Relaxed structures from a DFT study of Zn on Ga's site next to Zr on Ga's site in Ga2O3 (C2/m); on the Ga site with 4 O at a mean 1.84 Å and the Ga site with 6 O at a mean 2.00 Å

They can include metastable forms, forms that only their symmetry keeps from distorting, and reference structures, such as a clean host or a free molecule. Many lattices were held, and may come from another functional. Learned potentials proposed many of the starting structures, and made any amorphous part.

A supercell with the defect (66 Ga, 102 O, 1 Zn and 1 Zr atoms, charge +1, net moment 1 μB), relaxed in HSE06:
170
Lattice="-3.3507 -4.5598 -11.2842 -1.3888 -12.1593 5.641 -10.8679 6.0797 -5.6454" pbc="T T T"
Ga -13.512 1.522 -15.265
O -13.095 -4.57 -13.507
O -13.073 -1.505 -13.507
O -13.054 1.521 -13.492
Ga -10.158 -3.038 -12.972
Ga -10.175 -0.011 -12.952
O -9.195 -4.565 -12.639
O -9.19 -1.524 -12.632
Ga -13.424 -6.097 -12.358
Ga -13.432 -3.015 -12.376
Ga -13.419 0.012 -12.341
O -11.52 -6.107 -11.68
O -11.526 -3.023 -11.702
O -5.384 -4.555 -11.649
O -11.512 0.005 -11.646
O -13.562 -7.593 -10.929
O -7.419 -6.089 -10.937
O -13.64 -4.567 -10.935
O -7.426 -3.029 -10.929
O -13.574 -1.51 -10.935
Ga -11.671 -7.676 -10.253
Ga -11.683 -1.439 -10.265
Ga -11.692 -10.668 -10.239
Ga -5.539 -6.077 -10.246
Ga -5.539 -3.042 -10.241
Ga -11.678 1.559 -10.243
Zr -11.67 -4.542 -10.124
O -9.764 -7.589 -9.902
O -3.638 -6.071 -9.918
O -9.646 -4.561 -9.889
O -9.776 -1.521 -9.86
O -9.771 1.533 -9.913
Ga -8.786 -9.127 -9.62
Ga -8.689 -6.12 -9.6
Ga -8.701 -2.997 -9.598
Ga -8.788 0.015 -9.624
O -12.032 -12.178 -9.079
O -12.03 -9.151 -9.081
O -5.895 -7.596 -9.086
O -5.908 -4.557 -9.084
O -12.035 -2.912 -9.086
O -5.91 -1.53 -9.072
O -12.002 0.034 -9.067
O -12.027 3.06 -9.078
O -12.033 -6.187 -9.011
O -8.305 -9.137 -7.852
O -8.328 -12.164 -7.846
O -8.259 -6.109 -7.836
O -8.331 -3.01 -7.818
O -8.358 -0.006 -7.84
Ga -5.439 -13.677 -7.28
Ga -5.445 -10.636 -7.302
Ga -11.566 -9.146 -7.308
Ga -5.451 -7.59 -7.308
Ga -5.445 -4.558 -7.31
Ga -5.401 -1.522 -7.313
Ga -11.631 0.076 -7.292
Ga -11.561 3.067 -7.307
Ga -11.527 -6.129 -7.213
Zn -11.619 -3.068 -7.211
O -10.525 -4.629 -7.088
O -4.447 -12.156 -7.044
O -10.575 -10.658 -7.016
O -4.462 -9.111 -7.024
O -10.55 -7.652 -7.003
O -4.456 -6.076 -7.022
O -4.44 -3.05 -7.017
O -10.58 1.544 -7.011
O -10.57 4.577 -7.018
O -10.577 -1.434 -6.809
Ga -8.661 -13.681 -6.694
Ga -8.664 -10.647 -6.689
Ga -8.646 -7.62 -6.683
Ga -8.669 -4.577 -6.693
Ga -2.533 -3.037 -6.689
Ga -8.664 1.532 -6.692
Ga -8.566 -1.508 -6.647
O -6.779 -13.679 -5.996
O -6.776 -10.649 -6.004
O -12.902 -9.119 -6.01
O -6.772 -7.609 -5.997
O -12.91 -6.086 -5.991
O -6.777 -4.557 -6.007
O -6.729 -1.513 -5.999
O -6.773 1.52 -6.013
O -8.838 -12.163 -5.273
O -8.827 -9.131 -5.278
O -8.825 -6.088 -5.277
O -2.695 -4.564 -5.275
O -8.805 -3.034 -5.286
O -2.701 -1.525 -5.281
O -8.794 0.011 -5.273
O -8.831 3.039 -5.289
Ga -6.959 -12.169 -4.592
Ga -6.953 -9.12 -4.59
Ga -13.077 -7.58 -4.589
Ga -6.942 -6.086 -4.593
Ga -6.921 -3.055 -4.592
Ga -6.917 0.003 -4.589
Ga -6.945 3.033 -4.607
O -11.108 -1.511 -4.492
O -5.023 -15.2 -4.268
O -5.047 -12.183 -4.282
O -5.046 -9.105 -4.273
O -11.162 -7.59 -4.274
O -5.031 -6.079 -4.271
O -11.159 -4.558 -4.302
O -5.021 -3.045 -4.266
O -5.027 -0.007 -4.258
O -11.154 1.522 -4.282
Ga -4.033 -13.684 -3.979
Ga -4.122 -10.643 -3.976
Ga -10.171 -9.107 -3.987
Ga -4.041 -7.596 -3.977
Ga -10.168 -6.075 -3.985
Ga -4.037 -4.566 -3.979
Ga -10.155 -3.056 -4.02
Ga -4.033 -1.525 -3.982
Ga -10.148 0.021 -4.005
Ga -10.173 3.049 -3.998
O -7.278 -10.647 -3.435
O -7.293 -7.601 -3.434
O -7.289 -4.562 -3.439
O -7.279 -1.526 -3.446
O -7.286 1.517 -3.445
O -3.587 -13.678 -2.206
O -3.567 -10.64 -2.227
O -9.712 -9.116 -2.213
O -3.598 -7.596 -2.201
O -9.71 -6.074 -2.213
O -3.579 -4.568 -2.205
O -9.745 -3.034 -2.241
O -3.583 -1.522 -2.208
O -3.593 1.518 -2.205
Ga -6.823 -10.64 -1.661
Ga -6.827 -7.605 -1.665
Ga -6.826 -4.561 -1.671
Ga -6.808 -1.534 -1.683
O -5.825 -12.155 -1.384
O -5.836 -9.123 -1.375
O -5.853 -6.079 -1.373
O -11.962 -4.554 -1.366
O -5.831 -3.049 -1.37
Ga -10.051 -7.596 -1.058
Ga -10.06 -4.564 -1.062
Ga -3.915 -3.047 -1.054
Ga -3.919 -0.004 -1.056
Ga -3.92 -12.156 -1.047
Ga -3.93 -9.121 -1.047
Ga -3.956 -6.08 -1.042
O -8.166 -7.604 -0.366
O -2.069 -6.07 -0.359
O -8.171 -4.557 -0.376
O -2.029 -3.042 -0.366
O -2.133 -9.115 -0.268
O -4.115 -10.663 0.361
O -4.137 -7.569 0.372
O -10.217 -6.081 0.357
O -4.098 -4.554 0.369
Ga -2.267 -7.615 1.038
Ga -2.208 -4.557 1.05
Ga -2.225 -10.617 1.061
O -6.431 -9.126 1.38
O -6.439 -6.075 1.377
Ga -5.436 -10.642 1.661
Ga -5.461 -7.598 1.671
O -2.549 -12.141 2.213
O -2.539 -9.104 2.241
O -2.504 -6.093 2.197
Ga -2.084 -12.148 3.981
